Calculated properties

Task: estimate the r2SCAN+rVV10 result for MoOCl₄ on 1 ML fcc-site H preadsorbed on Ru(0001) (coverage 0.99 per nm², intact).
Answer: shortest nonbonded distance from adsorbate Cl to surface Ru 3.48 Å, largest change in Mo-Cl bond length on adsorption 0.049 Å and largest change in Mo-O bond length on adsorption -0.005 Å